Calculations on tris(acetylacetonato)ruthenium adsorbed on a full inhibitor layer of (dimethylamino)trimethylsilane (bound by SiMe3(NMe2) → SiC5H14N* + ½ H2; 1.9 per nm²), less one molecule per cell, on bare Ru(0001) (1.57 nm² cell) with r2SCAN+rVV10 yield a shortest Ru_mol···Ru_surf contact of 2.60 angstrom, a minimum O(molecule)–Ru(surface) distance of 1.98 angstrom, a vertical position of the precursor's Ru atom relative to the topmost non-hydrogen atom of the unperturbed layer, positive above of -2.4 angstrom and a net molecular charge in the adsorbed state (Bader partitioning) of -1.45 e.

With transition-state theory on optB88-vdW//r2SCAN+rVV10, we obtain for the reaction MoCl5 → MoCl4* + Cl* at a full inhibitor layer of acetone (bound by acetone → C3H5O* + ½ H2; 4.7 per nm²), less one molecule per cell, on clean tungsten (110) surface (1.48 nm² slab cell, gas phase at 10 Pa) (remark: not checked against measurements; the inhibitors move aside, over an unknown barrier; the product can fall back, so it assumes a further step that takes 1 s; with estimated vibrations) a log10 of the site-normalised net rate (s⁻¹) at 250 °C, parallel reactions not considered of -3.6, a log10 of the site-normalised net rate (s⁻¹) at 400 °C, parallel reactions not considered of -2.6 and a log10 of the site-normalised net rate (s⁻¹) at 550 °C, parallel reactions not considered of -1.9.

With rev-vdW-DF2//r2SCAN+rVV10, we obtain for the reaction [C6H6N]* + MoO2Cl2 → Cl* + [C6H6N]MoO2Cl at a full inhibitor layer of aniline (bound by aniline + OH* → C6H6N* + H2O; 3.6 per nm²), less one molecule per cell, on wurtzite CoO(0001) with 5.7 bridging OH per nm² (a model of cobalt's native oxide) (1.40 nm² cell) (remark: not checked against measurements; other bonds change too; this method nearly closes the oxide's gap) a reaction energy from the separated reactants to the separated products of -0.14 eV.

With transition-state theory on rev-vdW-DF2//r2SCAN+rVV10, we obtain for MoO2Cl2 adsorbed on a full inhibitor layer of 1,2-ethanedithiol (bound by ethanedithiol → C2H5S2* + ½ H2; 3.4 per nm²), less one molecule per cell, on TiN (100), bare (1.78 nm² slab cell, gas phase at 10 Pa) (remark: not checked against measurements; the reference layer relaxed to a lower form; with estimated vibrations) a log10 of the equilibrium fractional coverage by the intact molecule at 400 °C, ignoring reactions of 0.0.

With transition-state theory on HSE06-D3(BJ)//r2SCAN+rVV10, we obtain for the reaction Ru(PhEt)(Et-chd) → C16H21Ru* + H* (by C-H scission; Ru(PhEt)(Et-chd) = (1-ethyl-1,4-cyclohexadiene)(ethylbenzene)ruthenium) on amorphous WO3 with an OH density of 4.1 nm⁻², as a model of native W oxide (1.46 nm² slab cell, gas phase at 10 Pa) (remark: r2SCAN+rVV10 missed its lab check on sticking probabilities; a lower path may exist; an electron probably moves on adsorption; crowded by its periodic images; its electronic state is in doubt; one patch of a glass that a learned potential made; the adsorbed molecule is an ion; the path was followed in a higher electronic state; with estimated vibrations) a log10 k_fwd (k_fwd in s⁻¹, adsorbed reactant) at 250 °C of 0.3.

With ωB97M-V//r2SCAN+rVV10, we obtain for the reaction [C6H6N]* + HfCl4 → Cl* + [C6H6N]HfCl3 at a full inhibitor layer of aniline (bound by aniline + OH* → C6H6N* + H2O; 4.6 per nm²), less one molecule per cell, on hydroxylated monoclinic HfO2(-111) slab with a terminal OH density of 2.3 nm⁻² and a bridging OH density of 2.3 nm⁻² (simulation cell cross-section 1.31 nm²) (remark: not checked against measurements; from a constrained structure, not a true saddle; the top may be a constrained point on the way into the layer) an ETS relative to the separated reactants of -0.46 eV and an activation energy from the adsorbed state of 0.31 eV.

Calculations on the reaction N-H* + MoCp2H2 → N-MoH(C5H5)2* + H2 (MoCp2H2 = bis(cyclopentadienyl)dihydridomolybdenum) at a full inhibitor layer of acetic acid (bound by AcOH + NH2* → C2H3O2* + NH3; 4.3 per nm²) on a-Si3N4 with 4.3 NH2/nm² and 4.3 NH/nm² (simulation cell cross-section 1.16 nm²) with r2SCAN+rVV10 (remark: not checked against measurements; a spectator ligand has slipped on or left its metal; an unconfirmed saddle; its edge-sharing tetrahedra may be unusually reactive; one patch of a glass that a learned potential made; the slab has a lower form) yield an ETS relative to the separated reactants of 2.37 eV, an activation energy from the adsorbed state of 3.20 eV and a shift of the transition-state energy by the inhibitor, inhibited less uninhibited surface, each at its best site of 0.55 eV.

Calculations on the reaction Al(iBu)3 → C12H26Al* + H* (by C-H scission; Al(iBu)3 = triisobutylaluminium) at a full inhibitor layer of aniline (bound by aniline → C6H6N* + ½ H2; 5.4 per nm²), less one molecule per cell, on clean copper (111) surface (simulation cell cross-section 1.48 nm²) with rev-vdW-DF2//r2SCAN+rVV10 (remark: not checked against measurements) yield an ETS relative to the separated reactants of 1.25 eV, an activation energy from the adsorbed state of 1.88 eV, a shift of the transition-state energy by the inhibitor, inhibited less uninhibited surface, each at its best site of 1.71 eV and a final-state energy with products adsorbed, relative to reactants at infinite separation of 0.84 eV.

With r2SCAN+rVV10, we obtain for the reaction Ru(PhEt)(Et-chd) → Ru(PhEt)* + Et-chd (with further changes of bonds; Ru(PhEt)(Et-chd) = (1-ethyl-1,4-cyclohexadiene)(ethylbenzene)ruthenium) on (101) face of α-cristobalite (SiO2) bearing 4.9 single silanol groups per square nanometer (simulation cell cross-section 1.63 nm²) (remark: other bonds change too) a Ru-O distance of the bond formed in the reaction, in the product geometry of 1.97 angstrom.

With r2SCAN+rVV10, we obtain for an inhibitor layer of aniline (bound by aniline → C6H6N* + ½ H2) on Mo(110), with half a layer of O in threefold hollows (2×1) (1.82 nm² cell, 0.6 molecules per nm²) a van der Waals footprint of the molecules as a fraction of the surface area of 0.19, a maximum pinhole diameter of 10.4 angstrom and a mean molecular height above the surface, measured to the topmost atom of 3.6 angstrom.

Calculations on the reaction O-H* + Hf(NMe2)4 → O-Hf(NMe2)3* + HNMe2 (with further changes of bonds; Hf(NMe2)4 = tetrakis(dimethylamido)hafnium) on GaN(0001) with a mixed 3:1 OH:H2O termination, one group on every top Ga atom (1.05 nm² slab cell, gas phase at 10 Pa) with transition-state theory on HSE06-D3(BJ)//r2SCAN+rVV10 (remark: r2SCAN+rVV10 missed its lab check on sticking probabilities; a lower path may exist; a lower, reacted state exists; other bonds change too; the polar slab has an unscreened field; the slab has a lower form) yield a log10 of the site-normalised net rate (s⁻¹) at 150 °C, parallel reactions not considered of 2.0, a log10 of the site-normalised net rate (s⁻¹) at 250 °C, parallel reactions not considered of 0.4, a log10 of the site-normalised net rate (s⁻¹) at 350 °C, parallel reactions not considered of -0.6 and a log10 of the site-normalised net rate (s⁻¹) at 450 °C, parallel reactions not considered of -1.4.

With transition-state theory on optB88-vdW//r2SCAN+rVV10, we obtain for the reaction Si2H6 → SiH2(SiH3)* + H* (with one of the surface's OH pulled off it and onto the Si, so that the unit has no bond to the surface) on non-crystalline Al2O3 with 7.2 surface OH groups per square nanometer (1.11 nm² slab cell, gas phase at 10 Pa) (remark: r2SCAN+rVV10 missed its lab check on sticking probabilities; a lower path may exist; includes a surface proton's move; one patch of a glass that a learned potential made; the saddle may be that of another motion; the slab has a lower form; with estimated vibrations) a log10 k_fwd (k_fwd in s⁻¹, adsorbed reactant) at 250 °C of -1.9.

With ωB97M-V//r2SCAN+rVV10, we obtain for the reaction Si-H* + MoO2(acac)2 → Si-MoO2(acac)* + Hacac (MoO2(acac)2 = bis(acetylacetonato)dioxomolybdenum) on Si(100)-(2×1) with two H per dimer, one on each dimer atom (simulation cell cross-section 2.36 nm²) (remark: r2SCAN+rVV10 missed its lab check on barriers) an activation energy from the adsorbed state of 2.40 eV and an ETS relative to the separated reactants of 1.46 eV.

With optB88-vdW//r2SCAN+rVV10, we obtain for H2 adsorbed on a full inhibitor layer of acetylacetone (enol) (bound by Hacac + OH* → C5H7O2* + H2O; 2.5 per nm²) on amorphous RuO2 film on Ru(0001) bearing 3.8 OH/nm² (model of the native oxide on Ru) (simulation cell cross-section 1.57 nm²) (remark: r2SCAN+rVV10 missed its lab check on layers' densities and losses; its electronic state is in doubt; one patch of a glass that a learned potential made) an E_ads of the molecule (negative = bound) of -0.14 eV.

With rev-vdW-DF2//r2SCAN+rVV10, we obtain for the reaction MoCl5 → MoCl4* + Cl* at a full inhibitor layer of butanethiol (bound by BuSH → C4H9S* + ½ H2; 6.1 per nm²) on clean cobalt (0001) surface (simulation cell cross-section 1.47 nm²) (remark: not checked against measurements; a surface atom is drawn up, over an unknown barrier; from a constrained structure, not a true saddle; the adsorbed precursor is ionized, so this holds only at about one per cell) an activation energy from the adsorbed state of 3.35 eV.

Calculations on the reaction Si-H* + Ru(EtCp)2 → Si-Ru(EtCp)* + EtCpH (Ru(EtCp)2 = bis(ethylcyclopentadienyl)ruthenium) on Si0.5Ge0.5(100)-(2×1):H (1 H per dimer atom) (simulation cell cross-section 1.22 nm²) with HSE06-D3(BJ)//r2SCAN+rVV10 (remark: r2SCAN+rVV10 missed its lab check on barriers; a lower path may exist; one random arrangement of the alloy) yield an activation energy from the adsorbed state of 1.65 eV and an ETS relative to the separated reactants of 0.84 eV.

With rev-vdW-DF2//r2SCAN+rVV10, we obtain for the reaction Ru(EtCp)2 → C14H17Ru* + H* (by C-H scission; Ru(EtCp)2 = bis(ethylcyclopentadienyl)ruthenium) at a full inhibitor layer of (dimethylamino)trimethylsilane (bound by SiMe3(NMe2) → SiC4H12N* + CH3*; 1.1 per nm²) on pristine W-terminated WC(0001) surface (simulation cell cross-section 0.88 nm²) (remark: not checked against measurements; an unconfirmed saddle) an ETS relative to the separated reactants of -0.08 eV and a shift of the transition-state energy by the inhibitor, inhibited less uninhibited surface, each at its best site of 2.39 eV.